transition-state theory on HSE06-D3(BJ)//r2SCAN+rVV10 run on Cl-terminated Ge(110), reaction GeH4(g) + Cl* → H* + GeH3Cl(g) (exchange with a surface group; the two bonds swap partners) at a surface Ge atom, lateral cell area of 1.36 nm² (remark: not checked against measurements; includes the strain of a crowded layer) finished: common logarithm of the barrier-crossing frequency per free site, in s⁻¹, from the gas at 1 Torr and 300 °C = -12.8, common logarithm of the barrier-crossing frequency per free site, in s⁻¹, from the gas at 1 Torr and 400 °C = -10.5, common logarithm of the barrier-crossing frequency per free site, in s⁻¹, from the gas at 1 Torr and 500 °C = -8.7, log₁₀ of the first-order rate constant for reaction from the adsorbed state, in s⁻¹, at 300 °C = -5.7
RPBE at r2SCAN's lattice run on low quartz (silica), hafnium–hydrogen complex (Hf_{Si}–H_{i}), charge -1, C1 symmetry, local vibrational mode: the 2nd highest of 4 finished: harmonic frequency calculated in the 72-atom host supercell with one k-point = 1463 cm-1
dielectric-dependent range-separated hybrid r2SCAN run on O on Se's site in free-standing monolayer GeSe (puckered) (remark: an unsure charge correction; such values missed their lab check) finished: transition level ε(2+/0) measured from the VBM = -0.31 eV, transition level ε(2+/0) measured down from the CBM = 2.96 eV, position of the +2/0 defect transition level relative to E_vac = -5.82 eV, transition level ε(0/2−) measured from the VBM = 2.19 eV, transition level ε(0/2−) measured down from the CBM = 0.46 eV, position of the 0/-2 defect transition level relative to E_vac = -3.32 eV
ωB97M-V//PBE0-D3(BJ) run on the gas-phase reaction HfCp2Cl2 + NH3 → HfCpCl2(NH2) + CpH (remark: not checked against measurements) finished: ΔrH(298 K) = 69.5 kJ mol⁻¹, free energy change ΔG for the reaction at 298 K, 1 bar = 57 kJ mol⁻¹, free energy change ΔG for the reaction at 500 K, 1 bar = 48 kJ mol⁻¹, free energy change ΔG for the reaction at 700 K, 1 bar = 39 kJ mol⁻¹
r2SCAN-D4//ωB97X-D3(BJ) run on gas-phase dissociative electron attachment e⁻ + SnH(vinyl) → Sn(vinyl)⁻ + H (remark: not checked against measurements) finished: thermochemical reaction threshold ΔE(0 K) = 1.33 eV
LC-ωPBE-D3(BJ)/SMD//B3LYP-D4 run on aqueous-phase silicon–nitrogen bond scission by two HF in silicon nitride modeled as the Si(NHSiH3)3-NH2 cluster, 3 additional explicit water molecules, 1 M preassociated etchant, associative pathway (remark: this method missed its lab check; the change with temperature is unreliable; ωB97M-V's Si-N barriers are far below those from measured etch rates) finished: per-bond log10 TST rate (rate in s⁻¹) for 1 M preassociated etchant at T = 80 °C = 7.8
rev-vdW-DF2 run on otherwise H-covered Si(110), band of the Si-H stretch of SiH bonded to three Si (one mode per cell) at the reacting site after the step Si2H5* → SiH* + SiH4(g) (at two bonded surface atoms (Si-Si2H5 and Si-H)), 1.3 nm² cell (remark: the product may have lower forms) finished: harm. freq. = 2112 cm-1
r2SCAN ΔSCF on r2SCAN+rVV10 geometries run on clean rutile SnO2(110) surface, surface Sn atom (bonded to 6 O; 1.2 Å below the surface's top heavy atom; one of 6 alike) (remark: its lab check passed, but had no case like this) finished: ΔBE(Sn 3d5/2) vs. the substrate peak = -0.59 eV, Sn 3d5/2 XPS shift due to initial-state effects, measured from the substrate's own peak = -0.75 eV, ΔBE_final(Sn 3d5/2) vs. substrate peak = 0.16 eV